Calculated properties

Compound  Symmetry  System  Method  Volume per atom [Å³/atom]
monoclinic Na1 Rb1 Te2 Zn1  C2/c, no. 15  -  AM05  34.9
rhombohedral Mo1 N5 Zr4  R-3m, no. 166  -  PET-OMAD-S (machine-learned potential)  11.4
trigonal Bi4 In1 Se7  P-3m1, no. 164  biaxially strained by +1% in the (0001) plane  r2SCAN+D3(BJ)  28.6
monoclinic Al7 Ni1 Rh2 Ru4  C2/m, no. 12  P = 12 GPa  HSE06  12.3
ZrCoZn5  P4/mmm  -  GGA-PBEsol  15.3
tetragonal Ag2 In1 S4 Tl1  I-4, no. 82  -  r²SCAN  25.1
rhombohedral Nb2 V3  R-3m, no. 166  -  SevenNet-l3i5 (machine-learned potential)  15.3
monoclinic As2 O8 Pb1 Ti1  C2/m, no. 12  biaxially strained by +1.5% in the (010) plane  HSE06  14.6
orthorhombic As7 Lu2 Sb1 Sc6  Imm2, no. 44  +2% [010] uniaxial strain  GGA-PBEsol  21.3
tetragonal In3 O2 Y6  I4/mmm, no. 139  biaxially strained by +2.4% in the (001) plane  r2SCAN+D3(BJ)-ATM  25.0
Cd3SbCl3  Pm  -  GGA-PBEsol  33.6
triclinic Se8 Ta1 V1 Zr2  P-1, no. 2  -  rVV10  24.2